compound; symmetry; system; method; remark; result
Ca4Mg3; R-3; neutral Ca vacancy (next to 2 Ca and 6 Mg), 28-atom cell, Ca-rich; r2SCAN meta-GGA; -; formation enthalpy 0.84 eV
tetragonal Ti₂Ru; No. 123; neutral vacant Ti site (14-fold site), cell size N_atoms = 24; DFT (PBEsol); -; average DOS within approximately ±0.4 eV of the Fermi level 0.870 states/eV per atom
tetragonal V₃Pd₂; No. 139; W replacing vanadium (13-fold site), 1 of 15 replaced; PBEsol+DMFT; -; "largest long-lived d-shell local moment in the paramagnetic state 0.260 μB; maximum equal-time d-shell moment 1.931 μB"
monoclinic Y₂ScGaN₄; No. 12; neutral native Y interstitial, 32-atom supercell, referenced to the pure elements; PET-OMat-S (machine-learned potential); -; formation enthalpy 3.61 eV
monoclinic SnGe₃Si₂N₈; No. 12; neutral antisite Si on the Ge sublattice (6-fold site), 28-atom supercell, referenced to the pure elements; r2SCAN meta-GGA; -; formation enthalpy -2.41 eV
orthorhombic SrPF; No. 63; -; MS1; -; average DOS within approximately ±0.4 eV of the Fermi level 0.144 states/eV per atom
orthorhombic CrRh₅; No. 65; (0 1 0) surface plane, thickness t = 16.8 Å; r²SCAN+rVV10; -; net magnetic moment μ 0.18 μB per atom
CaAg4Zn2; I4/mmm; (101) surface, 12.5 Å film; HSE06 hybrid DFT; -; computed bandgap energy 0.00 eV
monoclinic SrIn₂I₄; No. 12; (1 0 0) surface plane, thickness t = 6.1 Å; HSE06 hybrid DFT; -; surface formation energy 0.03 J/m^2
cubic Rb₂ReBr₆; No. 225; -; TASK; not the ground state; largest local magnetic moment (spin contribution) 2.811 μB
orthorhombic Mo₂S₃Te; No. 26; 2D sheet, 2-layer-thick film; r²SCAN+rVV10; doubtful; EA 5.64 eV
hexagonal Ag₂V₃S₆Te; No. 189; (10-10) surface plane, thickness t = 14.1 Å; DFT-LDA; -; E_vac − EF 4.93 eV
orthorhombic HfZrIr₂W₂; No. 44; -; r2SCAN meta-GGA; -; Debye temperature from elastic wave velocities 315.8 K
FeCo5; P-62m; (10-10) surface, 14.8 Å film; DFT-LDA; doubtful: it includes the strain energy of another functional's geometry; surface formation energy 3.49 J/m^2
trigonal Mg₆IrPd₂; No. 164; -; DFT (PBEsol); -; K0 75 GPa
orthorhombic LaRhSi₂; No. 63; -; r2SCAN meta-GGA; -; average DOS within approximately ±0.2 eV of the Fermi level 0.478 states/eV per atom